Simulation summary

[LDA] Hg2Se2Te3Zn3 [R3m, rhombohedral], (11-20) facet, slab thickness = 8.6 Å: ionization potential = 5.41 eV
[r2SCAN] Sr2CuGe2O7 [P-421m], (100) surface, 4.1 Å film: ionization potential = 5.22 eV
[r2SCAN] Hg2Te3Zn [Cc, monoclinic], (010) facet, slab thickness = 20.3 Å: ionization potential = 5.12 eV
[WC] CsKNa2Te2 [P-3m1, trigonal], (11-20) facet, slab thickness = 10.7 Å: ionization potential = 3.59 eV
[HISS] Br6CsMnY [P312, trigonal], (11-20) facet, slab thickness = 14.0 Å: ionization potential = 7.92 eV
[PBEsol] Cd2O4Sn [C2/m, monoclinic], (010) facet, slab thickness = 8.2 Å: ionization potential = 5.90 eV
[PBEsol] Ga4InP4Sb [Imm2, orthorhombic], (100) facet, slab thickness = 6.0 Å: ionization potential = 5.22 eV
[r2SCAN] delafossite AlCuO2 [R-3m, rhombohedral], (11-20) facet, slab thickness = 5.7 Å: ionization potential = 4.71 eV
[r²SCAN+D4] Cl2N2S3, isolated sheet (remark: doubtful): ionization potential = 6.34 eV
[PBEsol] Cs2F4O2Os [C2/m, monoclinic], (010) facet, slab thickness = 12.6 Å: ionization potential = 4.73 eV
[HSE12s] ClH2La, neutral lanthanum vacancy in a sheet, 72-site supercell (remark: doubtful: the cell's symmetry or starting geometry may have kept it from a lower structure): ionization potential = 5.46 eV
[HSE12s] Ca3N2 [C2/m, monoclinic], (100) facet, slab thickness = 19.4 Å: ionization potential = 2.84 eV
[HISS] CsTlZn2Sb2 [P-3m1], (11-20) surface, 9.0 Å film: ionization potential = 3.98 eV
[PBEsol] Br3ClCs2Hg [Immm, orthorhombic], (100) facet, slab thickness = 10.9 Å: ionization potential = 5.36 eV
[LDA] InGaNAs [R3m], (11-20) surface, 9.3 Å film: ionization potential = 4.79 eV
[r²SCAN+D3(BJ)] Cu2HfSSe2 [C2/m], (001) surface, 13.3 Å film: ionization potential = 4.57 eV
[r²SCAN+SOC] CdTe [Pmmn, orthorhombic], (100) facet, slab thickness = 11.5 Å: ionization potential = 5.52 eV [measured: CdTe (F-43m): ionisation energy 5.7 eV]
[r²SCAN+D4] Al2InP3 [Cc, monoclinic], (010) facet, slab thickness = 17.8 Å: ionization potential = 5.75 eV
[r2SCAN] Cd3HgMgTe5 [Cm, monoclinic], (010) facet, slab thickness = 9.2 Å: ionization potential = 5.58 eV
[optPBE-vdW] CdMgTe5Zn3, (010)-oriented film, thickness: approx. 9 Å, indexing: ordered cell, substitution: O for outermost Te: ionization potential = 5.38 eV
[PBEsol] α-UO3 [P-3m1], (10-10) surface, 19.5 Å film: ionization potential = 7.39 eV
[HSE06] Ga5P2AsSb2 [Imm2], (100) surface, 8.1 Å film: ionization potential = 5.04 eV
[HSE06] BaO3 [Aea2, orthorhombic], (010) facet, slab thickness = 10.7 Å: ionization potential = 5.25 eV
[HSE06] Cd4HgSe2Te3 [R3m], (010) surface, 9.0 Å film: ionization potential = 5.83 eV
[HISS+SOC] MgMoO6Te [P2_12_12, orthorhombic], isolated sheet, 1-layer slab: ionization potential = 9.35 eV
[HSEsol] Ge3N4, (0001)-oriented film, approximately 8 Å thick, with P on the outermost N sites: ionization potential = 6.61 eV
[PBEsol] MgCdZnTe3, (010) film, about 9 Å thick (on the ordered crystal's own axes), with S for the outermost Te: ionization potential = 5.59 eV
[PBEsol] Al3InP2Sb2 [P3m1, trigonal], (11-20) facet, slab thickness = 8.3 Å: ionization potential = 5.13 eV
[LDA] As2STe2 [P-1, triclinic], isolated sheet, 1-layer slab: ionization potential = 5.20 eV
[PBEsol] BaSn2O3 [C2/c], (110) surface, 10.0 Å film: ionization potential = 4.51 eV
[HSE12s] wolframite-type NbO4Sc, (110) facet, slab thickness = 11.0 Å: ionization potential = 7.67 eV
[HSE06] CaO6Sr5 [C2/m, monoclinic], (010) facet, slab thickness = 10.8 Å: ionization potential = 3.85 eV